Calculations on wurtzite Al0.67Sc0.33N with La on 16.7% of the cation sites ((0001) film at -2% biaxial strain, one quasi-random Al24Sc16La8N48 cell) with r2SCAN (remark: the same calculation in r2SCAN+rVV10 missed its lab check) yield a high-frequency dielectric constant perpendicular to the c axis of 5.82 and an optical dielectric constant along the c-axis of 5.92.

With r2SCAN+rVV10, we obtain for Ca-substituted wurtzite ZnO (41.7% cation-site substitution) (zero stress, one Zn28Ca20O48 special quasirandom structure (SQS)) (remark: this method missed its lab check) a high-frequency dielectric constant perpendicular to the c axis of 3.76 and an optical dielectric constant along the c-axis of 3.74.

With r2SCAN, we obtain for B-substituted wurtzite AlN (8.33% cation-site substitution) ((0001)-oriented film at +1% biaxial strain, single Al44B4N48 special quasirandom structure) (remark: the same calculation in r2SCAN+rVV10 missed its lab check) a high-frequency dielectric constant perpendicular to the c axis of 4.28 and an optical dielectric constant along the c-axis of 4.44.

Calculations on Y-substituted wurtzite Al0.67Sc0.33N (16.7% cation-site substitution) ((0001)-oriented film at -2% biaxial strain, single Al24Sc16Y8N48 special quasirandom structure) with r2SCAN+rVV10 (remark: this method missed its lab check) yield a high-frequency dielectric constant perpendicular to the c axis of 5.39 and an optical dielectric constant along the c-axis of 5.54.